Tl2SnF2Br2Cl2 [C2/m] was studied in r2SCAN+rVV10, where its enthalpy of formation equals -1.61 eV atom⁻¹. Within r2SCAN meta-GGA, SrZnO2 [Pna21] (remark: doubtful: it includes the strain energy of another functional's geometry) is found to have an enthalpy of formation of -2.26 eV atom⁻¹.